Task: estimate the MACE-MPA-0 (machine-learned potential) result for the neutral Ni self-interstitial (Ni_i) in Al9Cu4Ni2 (P-3m1, #164) (45-atom cell, μi = μi(pure element)).
Answer: defect formation energy -0.92 eV

Task: estimate the r2SCAN+SOC result for a neutral missing C atom (VC) (next to 2 Mo, 1 Nb and 3 Ti) in Mo3NbTi4C4 (R3m, #160) (24-atom cell, μi = μi(pure element)) (remark: doubtful: it includes the strain energy of another functional's geometry).
Answer: defect formation energy 2.08 eV